First-principles data

According to r2SCAN, orthorhombic SrMgSi (strontium magnesium silicide) in Pnma has a bulk modulus of 46 GPa.

At the r2SCAN level, monoclinic Ni-Pt-Ga compound NiPt6Ga2 in C2/m shows a bulk modulus of 218 GPa.